Ge(111) surface with each topmost Ge atom bonded to one H atom, etch step (*Ge)2GeF2 → the surface without it + GeF2(g) (GeF2 leaving; once the site has reacted with 1 HF), simulation cell of 1.25 nm² / RPBE//r2SCAN+rVV10 (remark: r2SCAN+rVV10 missed its lab check on barriers; the saddle covers only part of the step; the saddle may be that of another motion) / activation energy E$_{a}$: 0.77 eV / overall E$_{a}$ (max. rise from any state to a later one, incl. desorption): 0.77 eV
α-cristobalite SiO$_{2}$(101) surface with 4.9 single silanol groups/nm², reaction O-SiH2I* + N2O → O-SiHI(OH)* + N2 (oxidant's insertion; following O-H* + SiH2I2 → O-SiH2I* + HI; the grafted Si is bonded to one O of the surface), in-plane supercell area of 1.63 nm² / r2SCAN+rVV10 (remark: not checked against measurements) / activation energy from the adsorbed state: 1.87 eV / relative energy of the TS (separated reactants = 0): 1.55 eV / activation barrier for the reverse reaction, starting from the adsorbed products: 5.82 eV / overall E$_{a}$ (max. rise from any state to a later state, incl. desorption): 1.87 eV